First-principles data

compound  symmetry  functional  result
FeCo₃Ir₄  I4/mmm, no. 139  r²SCAN  worst-axis ρ_0λ 8.79 ×10⁻¹⁶ Ω m²; transport spin polarization P_t 6 %
LaCeCu₂Bi₂Sb₂  P4mm, no. 99  r2SCAN+rVV10  worst-axis ρ_0λ 60.1 ×10⁻¹⁶ Ω m²
Rh3Sn2Sb2  P21/c  r²SCAN  worst-axis ρ_0λ 44.1 ×10⁻¹⁶ Ω m²
La2Ni2Cu  P4/mbm  r²SCAN  worst-axis ρ_0λ 15.6 ×10⁻¹⁶ Ω m²
Sc7Al3  Immm  r²SCAN  worst-axis ρ_0λ 35.3 ×10⁻¹⁶ Ω m²; transport spin polarization P_t -10 %
Ca₃Ir₂Al₂  Pbcm, no. 57  r²SCAN  worst-axis ρ_0λ 46.1 ×10⁻¹⁶ Ω m²
FePd₉Ag₂  P4/mmm, no. 123  r²SCAN  worst-axis ρ_0λ 10.5 ×10⁻¹⁶ Ω m²; transport spin polarization P_t 49 %
Ni₆Cu₅Sb  P2/m, no. 10  r²SCAN  worst-axis ρ_0λ 14.9 ×10⁻¹⁶ Ω m²